First-principles data

With PET-OMat-S (machine-learned potential), we obtain for monoclinic Ir3Se2Te4 (C2/m, no. 12) (+0.75% uniaxial strain along [100]) a strain energy E_s of 0.537 meV/atom and an applied uniaxial stress (σ > 0 for tension) of 0.903 GPa.

With r2SCAN meta-GGA, we obtain for tetragonal Pd8Mo (I4/mmm, no. 139) (+1.5% biaxial strain in the (001) plane) a strain energy E_s of 3.940 meV/atom and a mean biaxial stress (tension positive) of 2.621 GPa.

Calculations on BaEu2Cu6Al3 (C2/m) (+3.6% biaxial strain in the (010) plane, other dimensions held) with PET-OMat-S (machine-learned potential) yield a strain energy E_s of 18.76 meV/atom and a mean biaxial stress (tension positive) of 3.593 GPa.

With r2SCAN meta-GGA, we obtain for wurtzite InSb (+2.4% uniaxial strain along [0001]) a strain energy E_s of 4.639 meV/atom and an applied uniaxial stress (σ > 0 for tension) of 1.796 GPa.

Calculations on TaCo (Pm-3m) (-3% biaxial strain in the (001) plane, other dimensions held) with r2SCAN meta-GGA (remark: not the ground state; doubtful) yield a strain energy E_s of 43.25 meV/atom and a mean biaxial stress (tension positive) of -17.12 GPa.

With PET-MAD-S 1.6 (machine-learned potential), we obtain for orthorhombic Ni2YB2 (Fddd, no. 70) (-2% uniaxial strain along [001]) (remark: doubtful: it relaxed to a cell whose proportions differ from the given one's by over 8%) a strain energy E_s of 0.217 meV/atom and an applied uniaxial stress (σ > 0 for tension) of -0.300 GPa.

With Stillinger-Weber (force field), we obtain for trigonal ZnS (P3m1, no. 156) (-1% biaxial strain in the (10-10) plane) a strain energy E_s of 1.298 meV/atom and a mean biaxial stress (tension positive) of -1.109 GPa.

With DFT (PBEsol), we obtain for orthorhombic PdCs2F3Br (Amm2, no. 38) (-2.25% biaxial strain in the (001) plane, other dimensions held) a strain energy E_s of 4.609 meV/atom and a mean biaxial stress (tension positive) of -1.277 GPa.

With r2SCAN meta-GGA, we obtain for CuBS2 (I-42d) (+1.6% biaxial strain in the (100) plane, other dimensions held) a strain energy E_s of 5.721 meV/atom and a mean biaxial stress (tension positive) of 4.128 GPa.

With CHGNet 0.3.0 (machine-learned potential), we obtain for C40 VSi2 (P6_222, no. 180) (-0.5% biaxial strain in the (11-20) plane) a strain energy E_s of 0.401 meV/atom and a mean biaxial stress (tension positive) of -1.091 GPa.

Calculations on Hf3Ru4Zn (R-3m) (+3% biaxial strain in the (0001) plane) with SevenNet-0 (machine-learned potential) yield a strain energy E_s of 16.87 meV/atom and a mean biaxial stress (tension positive) of 5.870 GPa.

Calculations on chalcopyrite AgInS2 (I-42d) (+2.25% biaxial strain in the (001) plane) with DFT (PBEsol) yield a strain energy E_s of 3.346 meV/atom and a mean biaxial stress (tension positive) of 0.993 GPa.

Calculations on monoclinic ScYN2 (C2/m, no. 12) (-1.5% uniaxial strain along [010]) with MACE-MPA-0 (machine-learned potential) yield a strain energy E_s of 3.248 meV/atom and an applied uniaxial stress (σ > 0 for tension) of -5.296 GPa.

Calculations on orthorhombic Ag2O3 (Fdd2, no. 43) (+2% biaxial strain in the (100) plane) with r2SCAN meta-GGA yield a strain energy E_s of 4.805 meV/atom and a mean biaxial stress (tension positive) of 3.292 GPa.

With DFT (PBEsol), we obtain for Pb2Cd2SnS5 (I4mm) (-1% biaxial strain in the (110) plane) a strain energy E_s of 2.421 meV/atom and a mean biaxial stress (tension positive) of -1.579 GPa.

With DFT (PBEsol), we obtain for Hf2Ge (I4/mcm) (+3% uniaxial strain along [110], other dimensions held) (remark: doubtful) a strain energy E_s of 12.77 meV/atom.